DFT results

According to r2SCAN+rVV10, the band of the O-H stretch of weakly hydrogen-bonded OH bonded to Si (the higher in wavenumber of 2 such; 2 modes per cell) at the reacting site before the step O-H* + HfCp(NMe2)3 → O-Hf(C5H5)(NMe2)2* + HNMe2 on α-cristobalite SiO2(101) with 4.9 single silanols per nm² (1.6 nm² cell) (remark: such values missed their lab check in r2SCAN+rVV10; rough for a hydrogen-bonded group) has a 0→1 transition wavenumber (Morse oscillator estimate) of 3582 cm-1.